Calculated properties

At the r2SCAN with semicore states level, an In atom (bonded to 7 O at 2.11 to 2.63 Å) in amorphous InGaZnO4 with a low mass density of 5.24 g cm⁻³ (sample 2, generated by quenching, no defect introduced) (remark: such values missed their lab check, which had only other elements; a learned potential made the glass) shows an indium-115 quadrupolar coupling C_Q of 201 MHz.
At the a collision-limit estimate on CCSD(T)//PBE0-D3(BJ) level, the gas-phase reaction Al(NH2)(NMe2)2 → Al(NMe2)2 + NH2 (remark: not checked against measurements) shows a log10 of an upper bound on the high-pressure rate constant in s⁻¹ at 200 °C of -30.6, a log10 of an upper bound on the high-pressure rate constant in s⁻¹ at 300 °C of -22.1 and a log10 of an upper bound on the high-pressure rate constant in s⁻¹ at 400 °C of -16.1.
At the DFT-HSE06 level, B19 MoRh (Pmma, #51) (remark: not checked against measurements; the lattice has imaginary phonons at 295 K in one or more functionals) shows a total Fermi surface area, summed over both spins of 47.9 Å⁻², a vF (Fermi-surface average) of 7.48 ×10⁵ m/s and a N(EF) of 0.613 states/(eV atom).
At the PBE0-D3(BJ) level, the gas-phase reaction TaF4(OEt) → TaF4 + OEt (remark: not checked against measurements) shows a BDE at 298 K of 424.9 kJ mol⁻¹ and a reaction entropy at 298 K and 1 bar of 178 J/(mol K).
According to ωB97M-V/SMD//B3LYP-D4, the first transition state in the aqueous cleavage of the Si-C bond of SiF3-CH3 (a cluster model of a low-k organosilicate) by HF (6 further explicit waters, etchant at 1 mol/L, associative path; at this point: Si-F forms and H transfer) has a Wiberg bond order (WBO) of the silicon–carbon bond to the leaving group of 0.84, an IAO net charge q(Si) of the central atom of 1.99 e, an IAO partial charge of the leaving carbon atom of -0.95 e and a Wiberg bond order of the Si–F bond being formed of 0.10.
According to rev-vdW-DF2, Ir(C2H5)(CO)3 adsorbed on Ir(111) (remark: a ligand is bound by another atom than usual; some starts fell apart, so it may be short-lived) has a Bader net charge Q_ads of -0.48 e, a work function shift on adsorption at 1 adsorbate per 1.03 nm² of -0.36 eV and an upper end of the adsorbate's harmonic vibrational spectrum of 3027 cm⁻¹.
According to DFT-r2SCAN, an O atom (bonded to 3 In and 1 Ga; 3.38 Å from the defect) at an O vacancy holding two H (charge 0; as two H on metals; the missing O was bonded to 2 In and 2 Zn; nearest metals Zn at 2.0 Å, In at 2.1 Å, In at 2.2 Å, Zn at 2.5 Å and Zn at 3.4 Å) in amorphous In-Ga-Zn-O (In:Ga:Zn = 2:1:1) (remark: such values missed their lab check; a learned potential made the glass) has a C_Q(¹⁷O) of -3.62 MHz and an asymmetry parameter η of the electric field gradient tensor of 0.11.
According to r2SCAN+rVV10, wurtzite AlN doped with Sc (41.7% of all cation sites), with the dopants restricted to alternating c-planes (unstressed, Al28Sc20N48 simulation cell, collective (uniform) polarization switching through a layered hexagonal intermediate structure) has a half of the polarisation reversal 2P_s along the c-axis of 111.2 μC/cm², an anion switching displacement relative to the cations (mean) of 1.122 Å and an effective anion charge averaged over the switching path of -2.95 e.